First-principles data

intermetallic YScCu (P4/nmm)
functional: HSE06
density of states within about 0.2 eV of the Fermi level: 0.891 states/eV per atom

magnesium rhodium silicide MgRhSi2 (Cmcm), (010) surface, 13.4 Å thick
functional: r²SCAN
density of states within about 0.2 eV of the Fermi level: 0.258 states/eV per atom

post-perovskite CaIrO3, (110) surface, 6.0 Å thick
functional: BLYP
density of states within about 0.2 eV of the Fermi level: 0.476 states/eV per atom

ruthenium aluminum silicide Ru2AlSi (P4/mmm), (110) surface, 8.3 Å thick
functional: MS-B86bl
remark: doubtful
density of states within about 0.2 eV of the Fermi level: 0.559 states/eV per atom

SrFeB (P4/nmm), (100) surface, 3.7 Å film
functional: PBEsol
density of states within about 0.2 eV of the Fermi level: 0.775 states/eV per atom
spin polarisation near the Fermi level: 0.56 %

intermetallic NiAu5 (C2/m)
functional: PBEsol
density of states within about 0.2 eV of the Fermi level: 0.457 states/eV per atom
shear modulus (Hill average): 29.60 GPa
Young's modulus (Hill average): 84.17 GPa
Poisson's ratio (Hill average): 0.422
longitudinal speed of sound in a polycrystal: 3.480 km/s
transverse speed of sound in a polycrystal: 1.279 km/s

intermetallic Ti4IrAu (P4/mmm), (110) surface, 4.3 Å thick
functional: LDA
density of states within about 0.2 eV of the Fermi level: 1.849 states/eV per atom

calcium palladium aluminum germanide Ca3PdAl3Ge2 (P-62m), (10-10) surface, 6.0 Å thick
functional: r²SCAN
remark: doubtful
density of states within about 0.2 eV of the Fermi level: 0.930 states/eV per atom